DFT results

Al2Si2P3Br3 (space group P31m), 2D form, 2 layers
functional: LDA
remark: doubtful
electron affinity: 4.13 eV

Pt2PdSe6 (space group P-31m), sheet, 2 layers
functional: r2SCAN+rVV10
electron affinity: 4.92 eV